Calculations on the Mg–vacancy complex (Mg_{In}–Va_{In}) in cubic indium sesquioxide with HSE06 (remark: Mg_In–v_In(-4) may not be converged; shallow levels aren't counted) yield a lowest stable charge of -4 e.

Calculations on In on Hf's site in HfO2 (space group Pca21) with HSE06 (remark: some electrons of In_Hf(-3) may be the host's own; the host may rearrange around In_Hf(-3); shallow levels aren't counted) yield a lowest stable charge of -3 e.

Calculations on In on Ge's site next to S on Ge's site in diamond-cubic Ge (space group Fd-3m) with HSE06 (remark: a level of In_Ge–S_Ge(-1) may be missing; shallow levels aren't counted) yield a lowest stable charge of -1 e.

With HSE06, we obtain for the O–vacancy complex (O_{As}–Va_{As}) in zincblende aluminium arsenide (remark: the host may rearrange around O_As–v_As(-1); O_As–v_As can rearrange into a lower defect; shallow levels aren't counted) a lowest stable charge of -1 e.

With HSE06, we obtain for the C–Ca complex (C_{N}–Ca_{Al}) in wurtzite aluminium nitride (space group P63mc) (remark: shallow levels aren't counted) a lowest stable charge of -2 e.

With HSE06, we obtain for As on N's site next to C on Ga's site in wurtzite GaN (space group P63mc) (remark: As_N–C_Ga(+1) can rearrange into a lower defect; As_N–C_Ga can rearrange into a lower defect; shallow levels aren't counted) a lowest stable charge of 1 e.

Calculations on Si on Al's site next to Zn on Al's site in α-Al2O3 (space group R-3c) with HSE06 (remark: some electrons of Si_Al–Zn_Al(-4) may be the host's own; Si_Al–Zn_Al(-4) may not be converged; shallow levels aren't counted) yield a lowest stable charge of -4 e.

With HSE06, we obtain for the Si–vacancy complex (Si_{C}–Va_{C}) in 4H-carborundum (remark: Si_C–v_C(-2) can rearrange into a lower defect; Si_C–v_C can rearrange into a lower defect; shallow levels aren't counted) a lowest stable charge of -2 e.

With HSE06, we obtain for Sn on Si's site next to interstitial Cl in diamond cubic Si (space group Fd-3m) (remark: shallow levels aren't counted) a lowest stable charge of 0 e.

Calculations on Si on Ge's site next to a vacancy of O in α-quartz GeO2 (space group P3121) with HSE06 (remark: shallow levels aren't counted) yield a lowest stable charge of 0 e.

Calculations on the Al–Ti complex (Al_{Hf}–Ti_{Hf}) in HfZrO4 (hafnium zirconate) (space group Pc) (an ordered alloy) with HSE06 (remark: Al_Hf–Ti_Hf can rearrange into a lower defect; shallow levels aren't counted) yield a lowest stable charge of -3 e.

Calculations on the F–Y complex (F_{O}–Y_{Hf}) in zircon-type hafnium orthosilicate with HSE06 (remark: the host may rearrange around F_O–Y_Hf(-2); shallow levels aren't counted) yield a lowest stable charge of -2 e.